Computed values

| formula | system | method | remark | trap level E_t(+1/-1) measured from E_V of the WS2 monolayer [eV] | trap level E_t(-1/-2) measured from E_V of the WS2 monolayer [eV] |
|---|---|---|---|---|---|
| an S vacancy with added Cl near the interface of amorphous HfO2 on monolayer WS2 | 1.5 Å into the monolayer WS2 from interface 1 | r²SCAN+rVV10 | one site in one model; includes a wider rearrangement of the stack; its depth differs with its charge; the same calculation in HSE06 missed its lab check | 1.15 | 1.36 |